[PET-OMAD-S (machine-learned potential)] AgAlGeO4 (I-4) (remark: without LO-TO splitting): highest optical phonon frequency at Γ = 839 cm^-1